W2Se3Te, sheet, +2.25% uniaxial strain in its plane, at right angles to a shortest lattice vector, other dimensions held / r2SCAN (remark: doubtful) / ionization energy: 5.43 eV